{"formula": "YbO", "sg": "Fm-3m", "xc": "r2SCAN", "N_5d(EF) of Yb in states/(eV·Yb atom)": 0.020, "N_4f(EF) of Yb in states/(eV·Yb atom)": 0.96, "N_2p(EF) of O in states/(eV·O atom)": 0.034}